DFT results

HfGeTe3 (Pnma), temperature: 300, doping: 20 by scattering in proportion to the density of states in r2SCAN with spin-orbit coupling => Seebeck coefficient with 10²⁰ electrons per cm³ at 300 K, with scattering in proportion to the density of states -111 μV/K, Seebeck coefficient with 10²⁰ holes per cm³ at 300 K, with scattering in proportion to the density of states 67 μV/K
CuInSnSe4 (I-4), temperature: 300, doping: 20 by scattering in proportion to the density of states in r2SCAN with spin-orbit coupling => Seebeck coefficient with 10²⁰ electrons per cm³ at 300 K, with scattering in proportion to the density of states 2 μV/K, Seebeck coefficient with 10²⁰ holes per cm³ at 300 K, with scattering in proportion to the density of states 109 μV/K
CuPt-ordered GaAlAs2 (R3m), temperature: 300, doping: 20 by scattering in proportion to the density of states in r2SCAN with spin-orbit coupling => Seebeck coefficient with 10²⁰ electrons per cm³ at 300 K, with scattering in proportion to the density of states 54 μV/K, Seebeck coefficient with 10²⁰ holes per cm³ at 300 K, with scattering in proportion to the density of states 63 μV/K
Ga2SnTe (I-42d), temperature: 300, doping: 20 by scattering in proportion to the density of states in r2SCAN with spin-orbit coupling => Seebeck coefficient with 10²⁰ electrons per cm³ at 300 K, with scattering in proportion to the density of states -1 μV/K, Seebeck coefficient with 10²⁰ holes per cm³ at 300 K, with scattering in proportion to the density of states 38 μV/K
K2CuVSe4 (Fddd), temperature: 300, doping: 20 by scattering in proportion to the density of states in r2SCAN with spin-orbit coupling => Seebeck coefficient with 10²⁰ electrons per cm³ at 300 K, with scattering in proportion to the density of states -240 μV/K, Seebeck coefficient with 10²⁰ holes per cm³ at 300 K, with scattering in proportion to the density of states 217 μV/K
stannite Cu2ZnSiTe4, temperature: 300, doping: 20 by scattering in proportion to the density of states in r2SCAN with spin-orbit coupling => Seebeck coefficient with 10²⁰ electrons per cm³ at 300 K, with scattering in proportion to the density of states -25 μV/K, Seebeck coefficient with 10²⁰ holes per cm³ at 300 K, with scattering in proportion to the density of states 48 μV/K
SrGa2As2 (P6_3/mmc), temperature: 300, doping: 20 by scattering in proportion to the density of states in r2SCAN with spin-orbit coupling => Seebeck coefficient with 10²⁰ electrons per cm³ at 300 K, with scattering in proportion to the density of states 93 μV/K, Seebeck coefficient with 10²⁰ holes per cm³ at 300 K, with scattering in proportion to the density of states 10 μV/K
Heusler Fe2TiSi, temperature: 300, doping: 20 by scattering in proportion to the density of states in r2SCAN => Seebeck coefficient with 10²⁰ electrons per cm³ at 300 K, with scattering in proportion to the density of states -319 μV/K, Seebeck coefficient with 10²⁰ holes per cm³ at 300 K, with scattering in proportion to the density of states 99 μV/K
ScAsTe (Pnma), temperature: 300, doping: 20 by scattering in proportion to the density of states in r2SCAN with spin-orbit coupling => Seebeck coefficient with 10²⁰ electrons per cm³ at 300 K, with scattering in proportion to the density of states -64 μV/K, Seebeck coefficient with 10²⁰ holes per cm³ at 300 K, with scattering in proportion to the density of states 85 μV/K